Simulation summary

compound  symmetry  theory  V/N [Å³/atom]
NdAuSn  P63/mmc  r2SCAN  25.5
Ti4Nb2In3  C2/m  r2SCAN  18.9
SrBeZr2N4  Cmcm  r2SCAN  12.3
Sc4Sb2AsTe  P2/m  r2SCAN  24.1
Y8Ru3Au2  Cmmm  r2SCAN  25.4
Zr4Co3Si  Pm  r2SCAN  16.9
Rh5Pt3  P4/mmm  r2SCAN  14.3
Ca4BiSbS  I4mm  r2SCAN+rVV10  31.0